Q: What does DD-RSH-CAM give for H at an interstitial site in BaN₂Zr (#129)?
A: The (+/-) CTL above the VBM is 2.21 eV and the (+/-) CTL below the CBM is 0.17 eV.

Task: estimate the r²SCAN result for the (100) surface plane of CV₂ (#62) (terminated by V over C).
Answer: outward relaxation of surface V atoms relative to the slab center -0.21 Å

Task: estimate the r2SCAN+rVV10 result for the (100) surface plane of GeTe₂ (#122) (terminated by half a layer of Ge over 2 Te).
Answer: outward relaxation of surface Ge atoms relative to the slab center -0.55 Å

Q: What does HSE give for the (101̄1) surface plane of As₂CaZn₂ (#164) (terminated by Zn over As, from the bulk band edges)?
A: The electron affinity (EA) is 2.78 eV.

Q: What does r²SCAN give for the (011̄2) surface plane of rhombohedral B₄C (terminated by B over 2 B, from the bulk band edges)?
A: The ionization potential (IP) is 5.54 eV.

Task: estimate the PBE0 result for H at an interstitial site complexed with H at an interstitial site in A-type La₂O₃.
Answer: (2+/0) CTL above the VBM 3.55 eV and (0/2-) CTL above the VBM 4.04 eV

Task: estimate the r2SCAN+rVV10 result for the interchange of one In atom and one Se atom in In₃Se₄ (#166) (charge: 0).
Answer: antisite pair formation energy (nearby sites) 2.75 eV

Q: What does r2SCAN+rVV10 with HSE06 band edges give for Li replacing B in h-BN (#194)?
A: The (0/-) CTL above the VBM is 2.62 eV, the (0/-) CTL below the CBM is 2.90 eV, the (-/2-) CTL above the VBM is 3.66 eV and the (-/2-) CTL below the CBM is 1.86 eV.

Q: What does r2SCAN with HSE06 band edges give for FPSrZn (#129)?
A: The n-type doping limit (E_CBM − EF) is 0.18 eV.

Q: What does r2SCAN+rVV10 give for GeI₄Sr (#12)?
A: The IE (monolayer) is 6.48 eV, the electron affinity of the monolayer is 3.68 eV, the layer thickness between outermost atomic planes is 3.63 Å, the layer strain upon isolation from the bulk is 0.0 %, the bulk interlayer spacing is 6.93 Å and the min. interlayer contact length is 4.14 Å.

Q: What does r²SCAN give for the (001) surface plane of Ge₂MgO₅ (#2) (terminated by half a layer of GeO₂ over O)?
A: The surface energy per unit area is 1.41 J/m2.

Task: estimate the r²SCAN result for the (11-22) surface of Ba3CrS5 (P63/mcm) (ending in BaS2 over 2 Ba).
Answer: average surface stress (fxx + fyy)/2 (positive in tension) 0.4 N/m

Task: estimate the r2SCAN with HSE06 band edges result for the Ir self-interstitial in Ir₂S₃ (#60).
Answer: ZPL energy for electron capture by the +1 charge state 1.09 eV, Franck–Condon relaxation energy on electron trapping by the +1 charge state 0.32 eV, average vibrational quantum for electron capture by a centre of charge +1 15 meV, classical electron capture barrier ΔEb (initial charge +1) 0.47 eV, luminescence band maximum for radiative capture of an electron by the defect with charge +1 0.77 eV and free-to-bound emission linewidth at room temperature (electron capture in charge state +1) 0.31 eV

Task: estimate the HSE result for the (112̄0) surface plane of N₇Si₄SrY (#186) (terminated by N (out of SiN₂) over SiN (out of SiN₂) and SrYSi₂N₃, from the bulk band edges).
Answer: electron affinity (EA) 2.45 eV

Task: estimate the r2SCAN with HSE06 band edges result for Cl replacing O in Al₄Ba₃O₉ (#2) (atomic position 2i: 0.04, 0.79, 0.37) (remark: further charges may be stable).
Answer: unpaired electron count at charge +1 0.00 and unpaired electron count at charge 0 1

Task: estimate the r²SCAN result for the (001) surface plane of Hf₃NiSb₇ (#62) (terminated by Sb over HfNiSb, Sb and Sb).
Answer: outward relaxation of surface Sb atoms relative to the slab center 0.11 Å

Q: What does r²SCAN give for the (010) surface of Mn2Al9 (P21/c) (ending in half a plane of Al over Al, MnAl, Al, Al, Al, MnAl, Al, 2 Al and Al)?
A: The work function φ is 4.47 eV.

Q: What does r²SCAN give for the Si vacancy complexed with the N vacancy in sinoite (N₂OSi₂) (remark: v_N–v_Si(-1) can rearrange into a lower defect; v_N–v_Si(-2) can rearrange into a lower defect; v_N–v_Si can rearrange into a lower defect)?
A: The (-/2-) CTL above the VBM is 2.17 eV.

Q: What does r2SCAN+rVV10 with HSE06 band edges give for Li on Sr's site in Rb2SrThS4 (P2/m) (in the growth that favours it most)?
A: The formation energy with the Fermi level at midgap is 0.77 eV.

Q: What does r2SCAN+rVV10 give for the (101) surface of Ag2CuAsSe4 (I-4) (ending in Se over Cu and, on the other side, ending in Ag over Se, Ag, Se and As)?
A: The γ_avg is 0.45 J/m2 and the directionally averaged mean tensile surface stress f is -0.3 N/m.

Task: estimate the r2SCAN+U result for MoO₆Sn₂ (#136).
Answer: energy above the convex hull 17 meV atom⁻¹, ρ 6.63 g/cm³ and spin-orbit-corrected formation energy per atom -1.974 eV per atom

Q: What does r²SCAN give for the (001) surface plane of ordered TiCoIrGa₀.₅Al₀.₅ (#115) (terminated by CoIr over TiAl)?
A: The work function φ is 4.43 eV.

Q: What does r2SCAN with HSE06 band edges give for interstitial Sr in SrSeO4 (P21/c) (in equilibrium with the phases into which the crystal would decompose) (remark: further charges may be stable)?
A: The formation energy with the Fermi level at midgap is 2.71 eV.

Q: What does r²SCAN give for a neutral Pt vacancy in Mg4Pt15Sb (P4/mmm) (site 1c at 0.5 0.5 0, Pt-rich)?
A: The E_f is 0.09 eV.

Task: estimate the HSE result for the O vacancy complexed with N replacing O in m-HfO₂.
Answer: (0/-) CTL above the VBM 4.42 eV, (0/-) CTL below the CBM 1.27 eV, (-/2-) CTL above the VBM 5.59 eV and (-/2-) CTL below the CBM 0.10 eV

Task: estimate the r²SCAN result for the interchange of one Te atom and one Zn atom in BaO₇Te₂Zn (#40) (charge: 0).
Answer: antisite pair formation energy (nearby sites) 3.02 eV

Q: What does DD-RSH-CAM give for interstitial Sc in MgSc2S4 (Fd-3m)?
A: The (3+/2+) CTL above the VBM is 2.30 eV, the (3+/2+) CTL below the CBM is 0.94 eV, the (2+/+) CTL above the VBM is 2.89 eV, the (2+/+) CTL below the CBM is 0.36 eV, the (+/0) CTL above the VBM is 3.15 eV and the (+/0) CTL below the CBM is 0.10 eV.

Q: What does HSE give for Zn replacing Al complexed with Cl replacing O in α-Al₂O₃ (remark: at or just beyond a band edge in HSE06)?
A: The (0/2-) CTL above the VBM is 8.10 eV and the (0/2-) CTL below the CBM is 0.00 eV.

Task: estimate the r²SCAN result for the (001) surface plane of O₅Ru₂ (#15) (terminated by O over O and Ru).
Answer: work function φ 6.44 eV

Task: estimate the r²SCAN result for Bi at infinite dilution in NbP (#109) (remark: it replaces P).
Answer: solution enthalpy at the solid solubility limit 2.39 eV and misfit volume ΔV 13.5 Å³ per solute atom

Task: estimate the DD-RSH-CAM result for the O vacancy in Ba₃O₉W₂ (#167) (reduced coordinates (0.85, 0, 0.25), position 18e) (remark: further charges may be stable).
Answer: (2+/0) CTL above the VBM 3.87 eV and (2+/0) CTL below the CBM 2.59 eV

Q: What does r2SCAN+rVV10 with HSE06 band edges give for Hf replacing Y in Se₃Y₂ (#70) (16g position, fractional coordinates 0.12, 0.12, 0.04, growth environment where the defect forms most readily)?
A: The formation energy with the Fermi level at midgap is -0.51 eV.